tetragonal NbTi2Mo5 (I4/mmm, tetragonal)
functional: GGA-PBEsol
elastic constant C33: 355.4 GPa
elastic constant C44: 42.48 GPa
Poisson's ratio (Hill average): 0.377
longitudinal speed of sound in a polycrystal: 5.816 km/s
transverse speed of sound in a polycrystal: 2.586 km/s
elastic Debye temperature: 348.5 K

Cs3Ag2Cl2Br3 (I4/mmm), +1% uniaxial strain along [110]
functional: HSE
calculated band gap: 3.5 eV

hexagonal CdSe, -0.5% (0001) biaxial strain
functional: r2SCAN0
calculated band gap: 2.6 eV
observed: unstrained CdSe (hexagonal, P63mc): band gap = 1.75 eV

YSc2Rh3Ni6 (C2/m)
functional: optB86b-vdW
density of states within about 0.4 eV of the Fermi level: 1.102 states/eV per atom
spin polarisation near the Fermi level: -17.65 %
largest spin moment on one atom: 0.346 μB